Simulation summary

Task: estimate the DFT-r2SCAN result for Na$_2$Mg$_2$FeH$_8$ in Pbam, #55 (remark: without LO-TO splitting).
Answer: top zone-centre optical mode 1841 cm^-1

Task: estimate the r²SCAN + SOC result for holes in Hf2ZrNiPd3As4 in Pm (remark: The undoped crystal's own electrons and holes change the coefficient by 10 μV/K or more up to 10²⁰ per cm³ at 300 K, up to 10²¹ at 600 K and up to 10²¹ at 900 K, and the second set's often at heavier doping and lower temperature too. Those values, of which some even have their sign reversed, hang on the overlap, and on giving electrons and holes the same relaxation time. r2SCAN can close a real gap. HSE06 gives these bands no gap).
Answer: maximum power factor per unit relaxation time (PF/τ) at 300 K 3.2 ×10¹⁰ W/(m K² s), maximum power factor per unit relaxation time (PF/τ) at 600 K 4.5 ×10¹⁰ W/(m K² s) and maximum power factor per unit relaxation time (PF/τ) at 900 K 3.7 ×10¹⁰ W/(m K² s)